{"compound": "OH-covered m-HfO2(-111) with 2.3 nm⁻² on-top and 2.3 nm⁻² bridge-bonded OH, after one-for-one Cl-for-OH exchange of 0.8 OH nm⁻²", "system": "reaction OH(surface) + HCl(g) → Cl(surface) + H2O(g), lateral cell area of 1.31 nm²", "method": "RPBE//r2SCAN+rVV10", "remark": "not checked against measurements", "mean reaction energy (from zero up to this coverage) [eV]": -0.24}
{"compound": "clean p(2×2)-reconstructed Ge(100) surface with asymmetric (buckled) dimers after uptake of 9.4 F atoms/nm²", "system": "reaction F(g) → F(surface), lateral cell area of 1.28 nm²", "method": "RPBE//r2SCAN+rVV10", "remark": "r2SCAN+rVV10 missed its lab check on metals; a rebuilt layer, which a real surface needn't reach", "mean reaction energy (from zero up to this coverage) [eV]": -4.11}
{"compound": "Al(111) surface carrying 7.3 adsorbed oxygen atoms per nm², with no termination before adsorption", "system": "reaction H2O(g) → O(surface) + H2(g), lateral cell area of 0.83 nm²", "method": "rev-vdW-DF2//r2SCAN+rVV10", "remark": "r2SCAN+rVV10 missed its lab check", "mean reaction energy (from zero up to this coverage) [eV]": -2.25}
{"compound": "mixed H/Br-terminated Si(100)-(2×1), made from the one-H-per-dimer-atom surface by replacing 6.8 H per nm² with Br", "system": "reaction H(surface) + HBr(g) → Br(surface) + H2(g), lateral cell area of 1.18 nm²", "method": "rev-vdW-DF2//r2SCAN+rVV10", "remark": "r2SCAN+rVV10 missed its lab check on metals", "mean reaction energy (from zero up to this coverage) [eV]": -0.85, "mean reaction energy (from 5.1 per nm² up to this coverage) [eV]": -0.76}
{"compound": "rearranged form of amorphous InGaZnO4 with OH, after replacing 5.2 OH per nm² by F", "system": "reaction OH(surface) + 1/2 F2(g) → F(surface) + 1/2 O2(g) + 1/2 H2(g), 1.16 nm² cell", "method": "r2SCAN+rVV10", "remark": "not checked against measurements; one patch of a glass that a learned potential made", "mean reaction energy (from zero up to this coverage) [eV]": -0.52}
{"compound": "AlN(10-10), with one F on each top Al and one H on each top N, after replacing 3.2 N per nm² by 3 F each", "system": "reaction N(surface) + 3 HF(g) → 3 F(surface) + NH3(g), lateral cell area of 0.93 nm²", "method": "HSE06//r2SCAN+rVV10", "remark": "not checked against measurements; a rebuilt layer, which a real surface needn't reach", "mean reaction energy (from zero up to this coverage) [eV]": -2.34, "mean reaction energy (from 2.2 per nm² up to this coverage) [eV]": -2.92}
{"compound": "W(110) surface carrying 14.2 adsorbed oxygen atoms per nm², with no termination before adsorption", "system": "reaction 1/2 O2(g) → O(surface), lateral cell area of 0.85 nm²", "method": "RPBE//r2SCAN+rVV10", "remark": "r2SCAN+rVV10 missed its lab check", "mean reaction energy (from zero up to this coverage) [eV]": -3.54, "mean reaction energy (from 10.6 per nm² up to this coverage) [eV]": -3.09}
{"compound": "surface obtained from bare monoclinic ZrO2(-111) by removing 3.0 O per nm² and filling the vacated sites with S", "system": "reaction O(surface) + H2S(g) → S(surface) + H2O(g), lateral cell area of 1.33 nm²", "method": "RPBE//r2SCAN+rVV10", "remark": "not checked against measurements", "mean reaction energy (from zero up to this coverage) [eV]": 0.00, "mean reaction energy (from 1.5 per nm² up to this coverage) [eV]": 0.22}